[LDA] PbSi3O8 (#5) (remark: doubtful: it includes the strain energy of another functional's geometry): energy of formation = -2.45 eV/atom
[LDA] AlZrTaC3 (C2/m) (remark: doubtful: it includes the strain energy of another functional's geometry): energy of formation = -0.33 eV/atom
[MACE-MPA-0 (machine-learned potential)] YSc2Al2N5 (#160): energy of formation = -1.48 eV/atom
[GGA-PBEsol] LaYO3 (#156): energy of formation = -3.52 eV/atom
[revTPSS] Sn2TiNbO6 (P4/mmm) (remark: doubtful: it includes the strain energy of another functional's geometry): energy of formation = -2.04 eV/atom
[LDA] Ca2TiMnO6 (P4/mmm) (remark: not the ground state): energy of formation = -3.06 eV/atom
[SevenNet-l3i5 (machine-learned potential)] CuInSn (P3m1): energy of formation = 0.11 eV/atom
[MACE-MPA-0 (machine-learned potential)] KAlHf2O6 (P4/mmm): energy of formation = -2.58 eV/atom
[GGA-PBE] Cu2GaTlS4 (#82): energy of formation = -0.39 eV/atom
[PW91] Y2InN3 (#164): energy of formation = -1.31 eV/atom
[PET-OMAD-S (machine-learned potential)] CaZrGe2Si2 (#44): energy of formation = -0.37 eV/atom
[MACE-MPA-0 (machine-learned potential)] InGaAl2N4 (#6): energy of formation = -0.78 eV/atom
[GGA-PBEsol] AlNbC2 (#187): energy of formation = 0.04 eV/atom
[MACE-MPA-0 (machine-learned potential)] YAlGe (Cmcm): energy of formation = -0.67 eV/atom
[r²SCAN] Ga3Ni2 (#164) (remark: doubtful: it includes the strain energy of another functional's geometry): energy of formation = -0.43 eV/atom
[GGA-PBEsol] BaSrZr2O6 (#225): energy of formation = -3.39 eV/atom
[r²SCAN] CoNiC2 (P4/mmm) (remark: doubtful: it includes the strain energy of another functional's geometry): energy of formation = 1.37 eV/atom
[GGA-PBE] V2MnCoAs2 (#160): energy of formation = -0.42 eV/atom
[GGA-PBE] Zn6SiGeO2 (#44): energy of formation = -0.22 eV/atom
[PET-OMat-S (machine-learned potential)] La2PbSnS6 (#14): energy of formation = -1.22 eV/atom
[SCAN] ordered W0.5Mo0.5S2 (#187) (remark: doubtful: it includes the strain energy of another functional's geometry): energy of formation = -0.91 eV/atom
[r²SCAN] MnFeNi6 (P4/mmm) (remark: doubtful: it includes the strain energy of another functional's geometry): energy of formation = -0.18 eV/atom
[MACE-MPA-0 (machine-learned potential)] Rb2Pd3S4 (#70): energy of formation = -0.74 eV/atom
[PBE+D3] ordered Sn0.5Ge0.25Si0.25 (#6): energy of formation = 0.11 eV/atom
[PET-OMAD-S (machine-learned potential)] AlBAs2 (#38) (remark: doubtful: it includes the strain energy of another functional's geometry): energy of formation = 0.45 eV/atom
[r2SCAN+rVV10] rock-salt PbSe (Fm-3m), started as R3m: energy of formation = -0.68 eV/atom; vs expt.: formation enthalpy = -0.51 eV/atom (298.15 K, mean of electrochemical cell and calorimetry values)
[GGA-PBEsol] WCo2Al (Fm-3m), spins ferromagnetic: energy of formation = -0.18 eV/atom
[LDA] Zr3Si3C4Ge2 (P3m1) (remark: doubtful: it includes the strain energy of another functional's geometry): energy of formation = 0.05 eV/atom
[SevenNet-l3i5+D3(BJ) (machine-learned potential)] AgGaSeTe (#24): energy of formation = -0.30 eV/atom
[MACE-MPA-0 (machine-learned potential)] Cd2Sn2S3Se (#6): energy of formation = -0.45 eV/atom
[PET-OMat-S (machine-learned potential)] Mg3SeTe2 (#164): energy of formation = -0.93 eV/atom
[GGA-PBE] Ag5InSn2 (#25): energy of formation = 0.01 eV/atom